| compound | symmetry | case | method | result |
|---|---|---|---|---|
| NbIr4 | I4/m, #87 | - | hybrid DFT (HSE06) | volume 14.6 A^3/atom |
| ZrV2S3Se3 | P3m1, #156 | - | r²SCAN+SOC | net spin moment 0.23 μB/atom |
| VRuAuZn | F-43m, #216 | - | hybrid DFT (HSE06) | theoretical energy band gap 0.00 eV |
| WNi3 | Pm-3n | - | DFT (r2SCAN) | formation enthalpy -0.02 eV/atom |
| Cd3HgS2Se2 | R3m, #160 | +2% biaxial strain parallel to (10-10) | DFT (r2SCAN) | E_strain 4.928 meV atom⁻¹; average of the two in-plane principal stresses (tension taken as positive) 1.449 GPa |
| Sc2TiGeC | P4/mmm, #123 | - | hybrid DFT (HSE06) | volume 16.1 A^3/atom |
| CsB3S5 | P1, #1 | - | DFT (r2SCAN) | hole conductivity effective mass (directional harmonic mean) 2.122 m₀ |
| B2 nickel monoaluminide | Pm-3m, #221 | +6.75% shear, axes [001] and [110] | DFT (r2SCAN) | lowest zone-centre optic mode frequency (negative when imaginary) 265.1 cm⁻¹ |